First-principles data

Fe4Rh3Pd (P4/mmm), (100) surface
functional: DFT-r2SCAN
surface energy γ: 2.15 J/m²

(010)-oriented Cd₃InCr₈AsSe₃S₁₂ surface (Pm, #6)
functional: DFT-r2SCAN
remark: may be polar
surface energy γ: 0.86 J/m²